HSE06 run on Ru2Al3Ga in C2 finished: average distance between Al and its 10 nearest neighbours = 2.642 Å, average distance between Ga and its 10 nearest neighbours = 2.644 Å